1. fluorinated beta-Ga2O3(010), 11.6 F/nm², reaction Ga(CH3CN)* + CH3CN(g) → Ga(CH3CN)2* at a top Ga atom (originally bonded to 3 F and 2 O), cell area 1.37 nm²: r2SCAN+rVV10 (remark: not checked against measurements; a state may be metastable; the surface is metastable, as it has a lower form) ligand-uptake reaction energy -0.39 eV
2. Ru(EtCp)2 adsorbed on bare α-Al2O3(0001), molecular adsorption, coverage 0.73 nm⁻²: ωB97M-V//r2SCAN+rVV10 (remark: not checked against measurements) Ead (negative values indicate attraction to the surface) -1.84 eV
3. clean TiN(100), reaction Ru(EtCp)2 → C14H17Ru* + H* (by C-H scission, on the surface's metal atoms; Ru(EtCp)2 = bis(ethylcyclopentadienyl)ruthenium) at a full inhibitor layer of acetylacetone (enol) (bound by Hacac → C5H7O2* + ½ H2; 3.4 per nm²), less one molecule per cell,, 1.78 nm² slab cell, gas phase at 10 Pa: transition-state theory on optB88-vdW//r2SCAN+rVV10 (remark: not checked against measurements; its electronic state is in doubt; with estimated vibrations) Arrhenius activation energy of the reaction from the adsorbed state at 250 °C 1.81 eV, log10 of the surface reaction rate constant relative to the adsorbed state, k in s⁻¹, T = 250 °C -4.0, log10 of the reactive sticking probability at 250 °C -15.7
4. Ru in P63/mmc, F trapped at a vacancy, F next to 3 Ru: r2SCAN (remark: rough, from a coarse k-mesh) relaxation volume 0.2 Å^3
5. dissociation step *CCHCH2CCCHCHC → *CHCHCCCH2CHC + *C on the (111) facet of Ir: optB88-vdW//rev-vdW-DF2 (remark: not checked against measurements) energy change of the surface reaction, each species adsorbed on its own 0.44 eV
6. gaseous SeMe(NCO)⁺, doublet, cation of: (isocyanato)(methyl)selenium: ωB97X-D3(BJ) Hirshfeld partial charge on selenium 0.61 e, Hirshfeld fragment charge of the CH3 ligand 0.23 e, Hirshfeld charge on the isocyanato ligand 0.16 e, net Hirshfeld spin population at the Se site 0.68, Hirshfeld spin population on the methyl ligand 0.06, Hirshfeld spin population on the isocyanato ligand 0.26
7. vanadium on Mo's site beside a vacancy of S in free-standing monolayer 2H-MoS2: dielectric-dependent range-separated hybrid r2SCAN (remark: such values missed their lab check) (+/0) defect level above the top of the valence band 0.21 eV, (+/0) defect level below the bottom of the conduction band 2.54 eV, ε(+1/0) − E_vac -6.45 eV, (0/-) defect level above the top of the valence band 1.28 eV, (0/-) defect level below the bottom of the conduction band 1.47 eV, ε(0/-1) − E_vac -5.38 eV
8. an adlayer of atomic H on Al-terminated Al3Ti(110), 1.4 nm² cell: optB88-vdW//rev-vdW-DF2 (remark: not checked against measurements) E_f per adsorbate at 0.7 nm⁻² (average, referenced to H2(g)) -0.14 eV, E_f per adsorbate at 4.3 nm⁻² (average, referenced to H2(g)) -0.12 eV, E_f per adsorbate at 6.4 nm⁻² (average, referenced to H2(g)) -0.12 eV, E_f per adsorbate at 8.6 nm⁻² (average, referenced to H2(g)) -0.12 eV, E_f per adsorbate at 10.7 nm⁻² (average, referenced to H2(g)) -0.11 eV, E_f per adsorbate at 12.9 nm⁻² (average, referenced to H2(g)) -0.11 eV